{"compound": "Pd2Au2Ag3 intermetallic", "space_group": "C2/m, monoclinic", "system": "(110) surface plane, 11.0 Å thick", "method": "SCAN+rVV10", "remark": "doubtful: it includes the strain energy of another functional's geometry", "surface formation energy [J/m2]": 1.7}
{"compound": "strontium tin selenide Sr5SnSe6", "space_group": "C2/m, monoclinic", "system": "(010) surface plane, 6.5 Å thick", "method": "r2SCAN", "surface formation energy [J/m2]": 0.8}
{"compound": "ordered Ga0.2Al0.8As0.4Sb0.6", "space_group": "I-4m2, tetragonal", "system": "(100) surface plane, 6.3 Å thick", "method": "PBEsol", "surface formation energy [J/m2]": 0.7}
{"compound": "InAl4P4As", "space_group": "R3m", "system": "(11-20) surface, 5.9 Å film", "method": "PET-OMAD-S+D3(BJ) (machine-learned potential)", "surface formation energy [J/m2]": 1.2}
{"compound": "WSi2C3", "space_group": "Imm2, orthorhombic", "system": "(100) surface plane, 6.1 Å thick", "method": "optB88-vdW", "remark": "doubtful: it includes the strain energy of another functional's geometry", "surface formation energy [J/m2]": 2.1}
{"compound": "wolframite-type FeMoO4", "space_group": "P2/c", "system": "(110) surface, 7.1 Å film", "method": "PBEsol", "surface formation energy [J/m2]": 1.2}
{"compound": "LaPd4Sn6 intermetallic", "space_group": "I-42m, tetragonal", "system": "(001) surface plane, 10.0 Å thick", "method": "r2SCAN+D3(BJ)", "surface formation energy [J/m2]": 0.8}
{"compound": "lead tin sulfide PbSn4S5", "space_group": "I4, tetragonal", "system": "(100) surface plane, 4.6 Å thick", "method": "r2SCAN+SOC", "remark": "doubtful: it includes the strain energy of another functional's geometry", "surface formation energy [J/m2]": 0.2}
{"compound": "IrRhZnGa", "space_group": "F-43m", "system": "(110) surface, 4.2 Å film", "method": "HSE12", "remark": "doubtful: it includes the strain energy of another functional's geometry", "surface formation energy [J/m2]": 2.1}
{"compound": "NiIn2 intermetallic", "space_group": "Fddd, orthorhombic", "system": "(010) surface plane, 7.0 Å thick", "method": "r2SCAN+rVV10", "surface formation energy [J/m2]": 1.1}
{"compound": "lanthanum iron silicide LaFe2Si", "space_group": "R3m, rhombohedral", "system": "(11-20) surface plane, 3.9 Å thick", "method": "HSE06", "remark": "doubtful: it includes the strain energy of another functional's geometry", "surface formation energy [J/m2]": 1.3}
{"compound": "Sc5Sb4S", "space_group": "I4/mmm, tetragonal", "system": "(100) surface plane, 8.1 Å thick", "method": "r2SCAN+D3(BJ)-ATM+SOC", "remark": "doubtful: it includes the strain energy of another functional's geometry", "surface formation energy [J/m2]": 1.2}
{"compound": "RhNi3 intermetallic", "space_group": "I4/mmm, tetragonal", "system": "(100) surface plane, 3.5 Å thick", "method": "PBEsol", "surface formation energy [J/m2]": 2.6}
{"compound": "ZrNbGa intermetallic", "space_group": "I4/mmm, tetragonal", "system": "(100) surface plane, 9.6 Å thick", "method": "r2SCAN+SOC", "remark": "doubtful: it includes the strain energy of another functional's geometry", "surface formation energy [J/m2]": 2.3}
{"compound": "FeRh5Ga4 intermetallic", "space_group": "P4/mmm, tetragonal", "system": "(101) surface plane, 11.7 Å thick", "method": "r2SCAN", "surface formation energy [J/m2]": 2.2}
{"compound": "chalcopyrite LiAlTe2", "system": "(110) surface plane, 11.2 Å thick", "method": "PBEsol", "surface formation energy [J/m2]": 0.4}
{"compound": "palladium germanide Pd3Ge4", "space_group": "R-3m, rhombohedral", "system": "(11-20) surface plane, 7.9 Å thick", "method": "PBEsol", "surface formation energy [J/m2]": 1.1}
{"compound": "Co2Pt3Ni intermetallic", "space_group": "P-3m1, trigonal", "system": "(0001) surface plane, 19.3 Å thick", "method": "PBEsol", "surface formation energy [J/m2]": 1.5}
{"compound": "Na3Bi intermetallic", "space_group": "P-3c1, trigonal", "system": "(10-10) surface plane, 13.5 Å thick", "method": "LDA", "remark": "doubtful: it includes the strain energy of another functional's geometry", "surface formation energy [J/m2]": 0.4}
{"compound": "RuFe2Al3 intermetallic", "space_group": "P4/mmm, tetragonal", "system": "(110) surface plane, 8.2 Å thick", "method": "r2SCAN", "remark": "doubtful: it includes the strain energy of another functional's geometry", "surface formation energy [J/m2]": 1.7}
{"compound": "CsLiTeCl6", "space_group": "P312, trigonal", "system": "(11-20) surface plane, 9.9 Å thick", "method": "HSE06", "remark": "doubtful: it includes the strain energy of another functional's geometry", "surface formation energy [J/m2]": 0.2}
{"compound": "CoCu3 intermetallic", "space_group": "C2/m, monoclinic", "system": "(010) surface plane, 4.9 Å thick", "method": "HISS", "remark": "doubtful: it includes the strain energy of another functional's geometry", "surface formation energy [J/m2]": 1.2}
{"compound": "Mn3Co2 intermetallic", "space_group": "C2/m, monoclinic", "system": "(110) surface plane, 8.8 Å thick", "method": "PBEsol", "remark": "doubtful", "surface formation energy [J/m2]": 3.7}
{"compound": "nickel vanadium sulfide NiV2S4", "space_group": "C2/m, monoclinic", "system": "(010) surface plane, 6.3 Å thick", "method": "PBEsol", "surface formation energy [J/m2]": 0.8}
{"compound": "RbFeO6I", "space_group": "P312", "system": "(11-20) surface, 10.1 Å film", "method": "HSE06", "surface formation energy [J/m2]": 0.6}
{"compound": "zirconium vanadium sulfide ZrVS4", "space_group": "Pc, monoclinic", "system": "(010) surface plane, 18.1 Å thick", "method": "HSE06", "remark": "doubtful: it includes the strain energy of another functional's geometry", "surface formation energy [J/m2]": 0.8}
{"compound": "La3In2Ga2 intermetallic", "space_group": "C2/m, monoclinic", "system": "(010) surface plane, 10.4 Å thick", "method": "PET-OMat-S (machine-learned potential)", "surface formation energy [J/m2]": 0.8}
{"compound": "Ta2WMo6", "space_group": "C2/m", "system": "(110) surface, 8.4 Å film", "method": "PBEsol", "surface formation energy [J/m2]": 3.5}
{"compound": "AgAl intermetallic", "space_group": "P4/nmm, tetragonal", "system": "(100) surface plane, 8.6 Å thick", "method": "HSE06", "remark": "doubtful: it includes the strain energy of another functional's geometry", "surface formation energy [J/m2]": 1.0}
{"compound": "manganese cobalt germanide MnCoGe", "space_group": "P63/mmc, hexagonal", "system": "(10-10) surface plane, 7.0 Å thick", "method": "LDA", "remark": "doubtful: it includes the strain energy of another functional's geometry", "surface formation energy [J/m2]": 2.5}
{"compound": "ordered WGe0.5Si1.5", "space_group": "P21/m, monoclinic", "system": "(010) surface plane, 9.1 Å thick", "method": "r2SCAN", "surface formation energy [J/m2]": 2.2}
{"compound": "Sc3PtZn3Si2", "space_group": "P-62m", "system": "(10-10) surface, 5.6 Å film", "method": "HSE06", "remark": "doubtful: it includes the strain energy of another functional's geometry", "surface formation energy [J/m2]": 1.7}